{"formula": "polar orthorhombic HfO2", "sg": "Pca21, No. 29", "case": "Hf-site Sr complexed with Hf-site Ta (Sr_Hf–Ta_Hf), charge -2, spin 1/2, about C1 symmetry, nucleus: Hf with 7 O at 2.04 to 2.26 Å, 3.46 Å from the atom with the most spin", "xc": "HSE06 hybrid DFT", "remark": "hardly checked against measurements for such a metal; the electron may be partly the host's own; the isotropic part lacks core polarization", "isotropic ¹⁷⁷Hf hyperfine coupling a [MHz]": 10.4, "axial ¹⁷⁷Hf hyperfine coupling b (A∥ = a + 2b) [MHz]": 0.36}